H-terminated Si(110) (one H per top-layer Si atom), surface Si atom (bonded to 3 Si, and to O of the adsorbate; 0.1 Å above the adsorbate-free surface's top heavy atom) beside reacted acetylacetone (enol) (turned into C5H9O2 (with H from the slab, on Si)), adsorbed at an areal density of 0.80/nm² by r2SCAN+rVV10 (remark: other products may be lower) -> lower end of the Si–Si bond-length range 2.35 Å, largest bonded Si–Si distance 2.36 Å, distance from surface Si to the bonded O atom of the adsorbate 1.67 Å